DFT results

| formula | symmetry | system | theory | result |
|---|---|---|---|---|
| SnGe2SiO8 | Cmmm | -0.8% uniaxial strain along [010] | r2SCAN meta-GGA | a 6.213 Å; cell parameter along the b axis 6.286 Å; c 5.862 Å; theoretical density 6.093 g/cm^3; mean distance to the closest neighbouring atom 1.853 Å; d_min(Ge–first shell) 1.897 Å |
| Ta₇Ni | No. 139 | at 4.5 GPa | r2SCAN meta-GGA | a 4.532 Å; c 13.10 Å; theoretical density 16.36 g/cm^3; mean distance to the closest neighbouring atom 2.776 Å; d_min(Ni–first shell) 2.768 Å; maximum distance from Ni to its first-shell neighbors 2.768 Å |
| TaNbSi₃C₅ | No. 156 | uniaxial strain ε = -1% along [11̄00] | SevenNet-0 (machine-learned potential) | volume 12 Å³ per atom |
| SnSiN₂ | No. 46 | - | GW (G0W0@r2SCAN) | calculated energy gap 1.2 eV |